Formula	Symmetry	System	Theory	Remark	Result
reactant complex of the gas-phase ligand exchange Ni(EtCp)2 + Al(CH3)3 → Ni(EtCp)(CH3) + Al(EtCp)(CH3)2	-	triplet spin state	ωB97X-D3(BJ)	-	d(Ni–C) for the bond broken by the reaction 2.18 Å; Mayer bond order of the Ni–C bond broken in the reaction 1.72; d(Al–C) for the bond broken by the reaction 1.96 Å; Mayer bond order of the Al–C bond broken in the reaction 1.06; r_Ni–C (bond formed during the reaction) 5.06 Å; MBO(Ni–C) for the bond formed during the reaction 0.00
monoclinic hafnium oxide	-	point defect Agᵢ, charge 0, spin 1/2, about C1 symmetry, nucleus: O with 4 Hf at 2.11 to 2.32 Å, 2.9 Å from the atom with the most spin	DD-PBE0 on HSE06 geometries	this charge is never the stable one	isotropic ¹⁷O hyperfine constant A_iso -13.5 MHz; A_dip(¹⁷O) (A∥ = A_iso + 2A_dip) -7.14 MHz; CQ(¹⁷O) 0.51 MHz; atomic spin population (Voronoi partitioning) 0.066 electrons
aluminum nitride	-	Nᵢ–Si_{Al} complex, charge +1, spin 1/2, about Cs symmetry, nucleus: Al with 5 N at 1.85 to 2.20 Å, 2.2 Å from the atom with the most spin, mean of 2 alike	HSE06	the isotropic part lacks core polarization	isotropic hyperfine parameter a for ²⁷Al 10.8 MHz; ²⁷Al dipolar hyperfine coupling b (A∥ = a_iso + 2b) 2.85 MHz
NH₂ adsorbed on the Ir(111) surface with 1.2 preadsorbed Cp ligands per nm²	-	1.61 nm² surface supercell	rev-vdW-DF2	-	d_min(N–Ir), adsorbate N to surface Ir 2.10 Å; N–H bond length in the adsorbate 1.02 Å
COOH adsorbed on a Ru(101̄5) slab already carrying 1.2 chd per nm²	-	1.69 nm² cell, chd: 1,3-cyclohexadiene	optB88-vdW//rev-vdW-DF2	the same calculation in rev-vdW-DF2 missed its lab check on clean surfaces	formation energy taking H₂O(g), CH₄(g) and H₂(g) as reference states 0.74 eV
a C dangling bond (backed by three Si) with added S near the interface of SiO2 on the polar faces of 4H-SiC	-	1.0 Å into the 4H-SiC from interface 2, the C face, (000-1), of 4H-SiC against SiO2	HSE06	one site in one model; the site was built around H, so may be tight; a lower structure may be missing; not checked against measurements	E_bind of S (isolated-atom reference, positive = stable against loss of the atom), same charge +1 with and without the atom 2.49 eV; E_bind of S (isolated-atom reference, positive = stable against loss of the atom), same charge 0 with and without the atom 1.74 eV; E_bind of S (isolated-atom reference, positive = stable against loss of the atom), same charge -1 with and without the atom 1.89 eV; energy gained on binding a free S atom with the Fermi level at the top of the 4H-SiC valence band 2.30 eV; binding energy with respect to free atomic sulfur for a mid-gap Fermi level in 4H-SiC (positive means favourable) 1.74 eV; binding energy with respect to free atomic sulfur for a Fermi level at the 4H-SiC conduction-band edge (positive means favourable) 1.89 eV
a-InGaZnO (In:Ga:Zn = 2:3:1)	-	Zn atom (bonded to 4 O; to 5 O without the defect; 3.92 Å from the defect) at interstitial H (charge -1; as H on metal; nearest metals Ga at 1.9 Å, In at 1.9 Å, Ga at 3.0 Å, Ga at 3.2 Å and Ga at 3.3 Å)	HSE06 on r2SCAN geometries	such values missed their lab check; a learned potential made the glass; usually not the lowest form at this charge	⁶⁷Zn C_Q -24.2 MHz
exit-channel complex of the gas-phase TaH₂(CH₃)Cl₂ + BH₃ → TaH₃Cl₂ + BH₂CH₃ ligand exchange	-	spin multiplicity 1	ωB97X-D3(BJ)	-	r_B–C (bond formed during the reaction) 1.57 Å; MBO(B–C) for the bond formed during the reaction 1.25
bare β-Ga2O3(010)	-	N atom (bonded to 2 C and Si, and to Ga of the surface; one of 2 alike) of intact adsorbed SiMe2(NMe2)2, coverage 0.73 per nm²	r2SCAN on r2SCAN+rVV10 geometries	the surface is metastable, as it has a lower form; at best metastable, as a reacted form is lower	N Bader charge (ground state) -1.47 e; net Bader charge of the core-ionized nitrogen atom, core-hole charge included -1.30 e; adsorbate's uptake of Bader electrons in response to core ionisation (overstates the charge transfer) 0.21; spread of initial-state N 1s binding-energy shifts over like sites (maximum minus minimum) 0.06 eV
amorphous Ga-Zn mixed oxide with a molar Ga-to-Zn ratio of 2:1	-	Ga atom (bonded to 4 O at 1.81 to 1.87 Å) (the highest in coupling of 3 such), quenched structure 5, no defects	LAK on r2SCAN geometries	such values missed their lab check; a learned potential made the glass	⁷¹Ga NMR quadrupolar coupling parameter C_Q 16.6 MHz
wurtzite GaN	P63mc	Pt on Ga's site, charge +2, spin 1/2, about Cs symmetry, nucleus: Ga with 4 N at 1.92 to 1.97 Å, 3.29 Å from the atom with the most spin, mean of 2 alike	HSE06	rough, as it's sensitive to the k-mesh; the isotropic part lacks core polarization	principal value of A(⁶⁹Ga) closest to zero -5.82 MHz; ⁶⁹Ga A-tensor eigenvalue of intermediate magnitude -16.6 MHz; largest-magnitude principal value of the ⁶⁹Ga hyperfine tensor -19.6 MHz
gas-phase addition Mo((CH3)3CN)2Cl2 + NH3 → Mo((CH3)3CNH)((CH3)3CN)(NH2)Cl2	-	-	PBE0-D3(BJ)//ωB97X-D3(BJ)	not checked against measurements	reaction enthalpy ΔHr (298 K) -25.1 kJ mol⁻¹